DFT results

[r2SCAN+SOC] Nb14VPt in P4/mmm, No. 123, titanium incorporated on the niobium sublattice (site 1 of 5), 1 in 28: substitutional energy = 0.06 eV
[DFT-r2SCAN] LaPtAs in P-6m2, No. 187, barium incorporated on the lanthanum sublattice, 1 in 12: substitutional energy = 1.12 eV
[DFT-PBEsol] Na2TlSbI6 in R3, No. 146, lead incorporated on the sodium sublattice (site 1 of 2), 1 in 8: substitutional energy = 2.31 eV
[PET-OMat-S (machine-learned potential)] Ta3Sn in Pm-3n, Pb substituting for Ta, 1 in 24: substitutional energy = 1.91 eV